Task: estimate the ωB97M-V//ωB97X-D3(BJ) result for gaseous WEt5 (name: pentaethyltungsten) (remark: not checked against measurements).
Answer: adiabatic ionization potential 6.09 eV